{"compound": "O vacancy with added N near the amorphous La2O3/amorphous SiO2 interface", "system": "1.8 Å into the amorphous La2O3 from interface 1", "method": "TASK", "remark": "one site in one model; includes a wider rearrangement of the stack; the same calculation in HSE06 missed its lab check", "transition level above valence band of amorphous La2O3 (+1/-1) [eV]": 1.81}